Computed values

formula; symmetry; case; method; result
cadmium titanium bromide CdTiBr6; R-3, no. 148; -; PET-OMAD-S (machine-learned potential); incompressibility 25 GPa
U-Pt-Sn compound UPtSn; P-62m, no. 189; -; HISS; computed bandgap 0.00 eV
Ta-Ti compound TaTi; P4/nmm, no. 129; -3% equibiaxial strain in (100); DFT (PBEsol); volume 16.8 A^3/atom
In2Al5As6Sb; R3m, no. 160; -; DFT (PBEsol); volume 25.2 A^3/atom
cobalt titanium chloride CoTiCl6; R-3, no. 148; -; r2SCAN meta-GGA; "energy at which optical absorption first reaches 10 per micrometre 2.023 eV; R(589 nm) 27.99 %; 589 nm refractive index 3.104; 193 nm refractive index 1.567; optical constant k at λ = 193 nm 0.513"
AlV3C2N2; P-6m2, no. 187; -; r2SCAN meta-GGA; total magnetic moment per atom 0.27 Bohr magnetons per atom
Cs2Al2Se3S; Pm, no. 6; -; DFT (PBEsol); Cs-site bond length averaged over the 12 nearest neighbours 3.918 Å
HfMnO4; P21/c; -; r2SCANh; computed bandgap 2.09 eV